compound  space group  theory  polycrystalline Poisson's ratio ν (Hill average)  longitudinal sound velocity v_l (polycrystalline) [km/s]  polycrystalline transverse sound velocity [km/s]  elastic Debye temperature θ_D [K]
Ca3SiN  Pm-3m  r2SCAN meta-GGA  0.224  6.932  4.135  487.1